DFT results

| formula | space group | system | theory | result |
|---|---|---|---|---|
| tetragonal CGeSi2 | I-42d, #122 | -2.25% (001) biaxial strain | PET-OMat-S (machine-learned potential) | elastic strain energy 11.57 meV per atom; average in-plane stress (tensile positive) -5.561 GPa |
| monoclinic Al2Cu2SSeTe2 | C2, #5 | -1.5% [010] uniaxial strain | SevenNet-0+D3(BJ) (machine-learned potential) | elastic strain energy 0.553 meV per atom; σ_uniaxial (tensile > 0) -0.499 GPa |
| cubic perovskite strontium metasilicate | - | -1.6% [110] uniaxial strain | r²SCAN | elastic strain energy 3.500 meV per atom; σ_uniaxial (tensile > 0) -6.968 GPa |
| monoclinic magnesium zinc oxide (MgZnO2) | C2/m, #12 | uniaxial [010] strain of -3%, laterally clamped | GGA-PBEsol | elastic strain energy 9.765 meV per atom; σ_uniaxial (tensile > 0) -10.23 GPa |
| ZnTe (zinc telluride) | - | uniaxial [110] strain of +2.4%, laterally clamped | CHGNet 0.3.0+D3(BJ) (machine-learned potential) | elastic strain energy 2.343 meV per atom; σ_uniaxial (tensile > 0) 1.096 GPa |
| orthorhombic Al3C2GaO2 | Fmm2, #42 | +0.8% [010] uniaxial strain | r2SCAN+SOC | elastic strain energy 0.525 meV per atom; σ_uniaxial (tensile > 0) 1.834 GPa |
| orthorhombic Hg3S2Te2Zn | Pmm2, #25 | +2.4% biaxial strain in (001), no Poisson relaxation | r²SCAN | elastic strain energy 10.70 meV per atom; average in-plane stress (tensile positive) 2.356 GPa |
| rhombohedral BrF2Rb | R-3m, #166 | -1.5% (0001) biaxial strain | r²SCAN | elastic strain energy 0.681 meV per atom; average in-plane stress (tensile positive) -0.270 GPa |
| cubic BaFeO3 | - | +2.4% (111) biaxial strain | PET-OMat-S (machine-learned potential) | elastic strain energy 11.43 meV per atom; average in-plane stress (tensile positive) 5.538 GPa |
| monoclinic Cd2HgSeTe2 | Cm, #8 | shear strain of +2.25% between the [001] and [010] directions | r²SCAN | elastic strain energy 1.073 meV per atom; τ_shear 0.461 GPa |
| paratellurite (tellurium dioxide) | - | -3% (110) biaxial strain | SevenNet-l3i5 (machine-learned potential) | elastic strain energy 10.30 meV per atom; average in-plane stress (tensile positive) -3.906 GPa |
| bromellite (beryllium oxide) | - | -2% (10-10) biaxial strain | Tersoff (force field) | elastic strain energy 9.900 meV per atom; average in-plane stress (tensile positive) -11.04 GPa |